DFT results

compound	space group	case	method	remark	result
CV<sub>2</sub>	P-3m1	uniaxial strain ∥ [11-20]: -2.4%	DFT-r2SCAN	doubtful	mean Fermi velocity ⟨v<sub>F</sub>⟩ 2.339 10⁵ m/s
Ca<sub>2</sub>PtIn	P4/mmm	-	rev-vdW-DF2	doubtful	mean Fermi velocity ⟨v<sub>F</sub>⟩ 6.342 10⁵ m/s
La<sub>2</sub>RhPd	P4/mmm	-	mBEEF	doubtful	mean Fermi velocity ⟨v<sub>F</sub>⟩ 5.333 10⁵ m/s
RbErTe2	R-3m	on the lattice of KErTe2	DFT (LDA)	-	mean Fermi velocity ⟨v<sub>F</sub>⟩ 0.344 10⁵ m/s; spin polarisation in the vicinity of the Fermi level -94.46 %; largest local magnetic moment (spin contribution) 2.568 μB
MgSn	Pm-3m	-	vdW-DF3-opt2	doubtful	mean Fermi velocity ⟨v<sub>F</sub>⟩ 12.73 10⁵ m/s
AuSnBi	F-43m	-	PBEsol+SOC	-	mean Fermi velocity ⟨v<sub>F</sub>⟩ 6.534 10⁵ m/s
indium (In)	Cmcm	-	DFT-r2SCAN	doubtful	mean Fermi velocity ⟨v<sub>F</sub>⟩ 13.68 10⁵ m/s; energy relative to the I4/mmm phase 9.85 meV per atom
ScNb<sub>2</sub>Al	P4/mmm	-	LDA (VWN)	doubtful	mean Fermi velocity ⟨v<sub>F</sub>⟩ 2.599 10⁵ m/s